Computed values

Crystal  Space group  Theory  Remark  Result  experimental value
AlBiBr6  P-1, no. 2  r²SCAN+rVV10  -  max. phonon frequency 442 cm-1; highest zone-center longitudinal optical phonon frequency 442 cm-1; centroid of the phonon DOS 128 cm-1; T_D derived from the average phonon frequency 246 K; largest frequency gap in the phonon band structure 151 cm-1; zero-point energy (ZPE) 23.9 meV/atom  -
AgZnInSe3  Cm  r²SCAN+rVV10  -  max. phonon frequency 250 cm-1; highest zone-center longitudinal optical phonon frequency 250 cm-1; centroid of the phonon DOS 133 cm-1; T_D derived from the average phonon frequency 255 K; largest frequency gap in the phonon band structure 9 cm-1; zero-point energy (ZPE) 24.7 meV/atom  -
gamma′-Ni3Al  Pm-3m  DFT-r2SCAN  -  max. phonon frequency 359 cm-1; centroid of the phonon DOS 231 cm-1; T_D derived from the average phonon frequency 443 K; largest frequency gap in the phonon band structure 12 cm-1; zero-point energy (ZPE) 42.9 meV/atom; specific heat capacity at constant volume c_V (T = 298 K) 0.440 J/(g K)  Debye temperature 462 K (from elastic constants, from measured elastic moduli)
C2H5Li2NO6S  Pna21  r²SCAN+rVV10  -  max. phonon frequency 3393 cm-1; highest zone-center longitudinal optical phonon frequency 3393 cm-1; centroid of the phonon DOS 931 cm-1; T_D derived from the average phonon frequency 1787 K; largest frequency gap in the phonon band structure 1345 cm-1; zero-point energy (ZPE) 173.2 meV/atom  -
CoFeLaO6Sr  Cm, no. 8  r²SCAN+U  may be too low, without LO-TO splitting  max. phonon frequency 655 cm-1  -
CoMg14O16V  Pmmm, no. 47  r²SCAN+U  -  max. phonon frequency 695 cm-1; highest zone-center longitudinal optical phonon frequency 691 cm-1; centroid of the phonon DOS 390 cm-1; T_D derived from the average phonon frequency 747 K; largest frequency gap in the phonon band structure 0 cm-1; zero-point energy (ZPE) 72.4 meV/atom  -
silver phosphate  Pmn2_1, no. 31  DFT-r2SCAN  -  max. phonon frequency 1064 cm-1; highest zone-center longitudinal optical phonon frequency 1062 cm-1; centroid of the phonon DOS 340 cm-1; T_D derived from the average phonon frequency 653 K; largest frequency gap in the phonon band structure 366 cm-1; zero-point energy (ZPE) 63.3 meV/atom  -
Ba3O6RhY  R-3c, no. 167  DFT-r2SCAN  -  max. phonon frequency 562 cm-1; highest zone-center longitudinal optical phonon frequency 562 cm-1; centroid of the phonon DOS 270 cm-1; T_D derived from the average phonon frequency 518 K; largest frequency gap in the phonon band structure 0 cm-1; zero-point energy (ZPE) 50.2 meV/atom  -
MgBe2P2  P-3m1  DFT-r2SCAN  -  max. phonon frequency 591 cm-1; highest zone-center longitudinal optical phonon frequency 571 cm-1; centroid of the phonon DOS 331 cm-1; T_D derived from the average phonon frequency 636 K; largest frequency gap in the phonon band structure 35 cm-1; zero-point energy (ZPE) 61.6 meV/atom  -
Sr2SnO4  P42/ncm  DFT-r2SCAN  -  max. phonon frequency 761 cm-1; centroid of the phonon DOS 286 cm-1; T_D derived from the average phonon frequency 548 K; largest frequency gap in the phonon band structure 65 cm-1; zero-point energy (ZPE) 53.2 meV/atom; specific heat capacity at constant volume c_V (T = 298 K) 0.405 J/(g K)  -
24R-silicon carbide  -  DFT-r2SCAN  -  max. phonon frequency 978 cm-1; highest zone-center longitudinal optical phonon frequency 978 cm-1; centroid of the phonon DOS 602 cm-1; T_D derived from the average phonon frequency 1156 K; largest frequency gap in the phonon band structure 107 cm-1; zero-point energy (ZPE) 112.0 meV/atom  SiC (3C, F-43m): zone-centre LO phonon 972 cm⁻¹ (bulk value); SiC (phase not stated): Debye temperature 1200 K (298 K)
La2STe2  Cmc2_1, no. 36  r²SCAN+rVV10  -  max. phonon frequency 291 cm-1; highest zone-center longitudinal optical phonon frequency 291 cm-1; centroid of the phonon DOS 123 cm-1; T_D derived from the average phonon frequency 236 K; largest frequency gap in the phonon band structure 51 cm-1; zero-point energy (ZPE) 22.9 meV/atom  -
Hg3Te2S  Cmc21  r²SCAN+rVV10  may be too low, without LO-TO splitting  max. phonon frequency 260 cm-1  -
F5GaIn2  C2/c, no. 15  r²SCAN+rVV10  -  max. phonon frequency 594 cm-1; highest zone-center longitudinal optical phonon frequency 593 cm-1; centroid of the phonon DOS 220 cm-1; T_D derived from the average phonon frequency 422 K; largest frequency gap in the phonon band structure 27 cm-1; zero-point energy (ZPE) 40.9 meV/atom  -
F6MnV  P-1, no. 2  r²SCAN+U  -  max. phonon frequency 703 cm-1; highest zone-center longitudinal optical phonon frequency 703 cm-1; centroid of the phonon DOS 280 cm-1; T_D derived from the average phonon frequency 538 K; largest frequency gap in the phonon band structure 61 cm-1; zero-point energy (ZPE) 52.2 meV/atom  -
half-Heusler BiHoPd  -  DFT-r2SCAN  may be too low, without LO-TO splitting  max. phonon frequency 147 cm-1  -